Within r²SCAN, BaSr2O3 (space group Immm) is found to have an rms vibrational amplitude of O in the a direction at 298 K of 0.099 Å, a √⟨u_b²⟩ of O at 298 K of 0.100 Å and a u_rms,∥c(O, 298 K) of 0.097 Å.